Computed values

Calculations on NiPdZnGa in P4mm, tetragonal with DFT (r2SCAN) yield a Drude plasma frequency of 6.60 eV, an RMS Fermi velocity of 7.19 ×10⁵ m/s, a ρ0 × λ of 8.33 ×10⁻¹⁶ Ω m², a lowest free-carrier plasma energy of 6.53 eV, a plasma frequency along the direction where it is highest of 6.74 eV and an electrical resistivity times electron mean free path (ρ·λ) for transport along the best axis of 8.26 ×10⁻¹⁶ Ω m². Calculations on Sc5MgAl4 in P4/mmm, tetragonal with DFT (r2SCAN) yield a Drude plasma frequency of 3.02 eV, an RMS Fermi velocity of 3.77 ×10⁵ m/s, a ρ0 × λ of 21.7 ×10⁻¹⁶ Ω m², a lowest free-carrier plasma energy of 2.29 eV, a plasma frequency along the direction where it is highest of 3.32 eV and an electrical resistivity times electron mean free path (ρ·λ) for transport along the best axis of 17.4 ×10⁻¹⁶ Ω m². Calculations on hexagonal tungsten monocarbide in P-6m2, hexagonal with DFT (r2SCAN) yield a Drude plasma frequency of 3.16 eV, an RMS Fermi velocity of 5.42 ×10⁵ m/s, a ρ0 × λ of 28.1 ×10⁻¹⁶ Ω m², a lowest free-carrier plasma energy of 3.15 eV, a plasma frequency along the direction where it is highest of 3.16 eV and an electrical resistivity times electron mean free path (ρ·λ) for transport along the best axis of 26.8 ×10⁻¹⁶ Ω m². With DFT (r2SCAN), we obtain for TiCrP in P-62m, hexagonal a Drude plasma frequency of 1.95 eV, an RMS Fermi velocity of 2.17 ×10⁵ m/s, a ρ0 × λ of 29.7 ×10⁻¹⁶ Ω m², a lowest free-carrier plasma energy of 1.70 eV, a plasma frequency along the direction where it is highest of 2.37 eV and an electrical resistivity times electron mean free path (ρ·λ) for transport along the best axis of 19.5 ×10⁻¹⁶ Ω m².